compound; symmetry; case; method; remark; result
WSe2; P63/mmc; 2H polytype, in shear on (0001) along [2-1-10], other stresses relaxed; optB88-vdW; -; "true shear stress (at 8.8% shear strain) 0.47 GPa; true shear stress (at 10.5% shear strain) 0.39 GPa"
MgAl2O4; #227; spinel-type structure, shear on the (111) plane in the [1-10] direction, remaining stresses relaxed to zero; DFT-PBEsol; -; "true shear stress (at 1.4% shear strain) 1.00 GPa; true shear stress (at 3.5% shear strain) 2.46 GPa; true shear stress (at 7% shear strain) 4.76 GPa; true shear stress (at 10.5% shear strain) 6.75 GPa; true shear stress (at 14% shear strain) 8.36 GPa; true shear stress (at 17.5% shear strain) 9.58 GPa"
Si3N4; P31c; α-Si3N4-type structure, in shear on (0001) along [11-20], other stresses relaxed; RPBE; the indices depend on the axes' setting, which may be turned 180° about c from the usual one; "true shear stress (at 1.4% shear strain) 1.73 GPa; true shear stress (at 3.5% shear strain) 4.32 GPa; true shear stress (at 7% shear strain) 8.64 GPa; true shear stress (at 10.5% shear strain) 12.9 GPa; true shear stress (at 14% shear strain) 17.2 GPa; true shear stress (at 17.5% shear strain) 21.5 GPa"
RuSi; #221; (112)[-1-11] shear loading, all other σij = 0; DFT (r2SCAN); past the first instability in r2SCAN; "true shear stress (at 17.5% shear strain) 19.0 GPa; true shear stress (at 21% shear strain) 19.1 GPa; true shear stress (at 24.5% shear strain) 18.8 GPa; true shear stress (at 28% shear strain) 18.1 GPa"
SnO2; #136; rutile structure, shear on the (110) plane in the [001] direction, remaining stresses relaxed to zero; RPBE; -; "true shear stress (at 21% shear strain) 14.5 GPa; true shear stress (at 24.5% shear strain) 15.6 GPa; true shear stress (at 28% shear strain) 16.0 GPa; true shear stress (at 29.8% shear strain) 15.8 GPa; true shear stress (at 31.5% shear strain) 15.1 GPa"
GaP; #216; (111)[1-10] shear loading, all other σij = 0; RPBE; -; "true shear stress (at 1.4% shear strain) 0.58 GPa; true shear stress (at 3.5% shear strain) 1.45 GPa; true shear stress (at 7% shear strain) 2.85 GPa; true shear stress (at 10.5% shear strain) 4.16 GPa; true shear stress (at 14% shear strain) 5.33 GPa; true shear stress (at 17.5% shear strain) 6.34 GPa"
ZrC; #225; (001)[110] shear loading, all other σij = 0; RPBE; -; "true shear stress (at 21% shear strain) 24.8 GPa; true shear stress (at 24.5% shear strain) 25.9 GPa; true shear stress (at 28% shear strain) 25.8 GPa; true shear stress (at 31.5% shear strain) 24.8 GPa"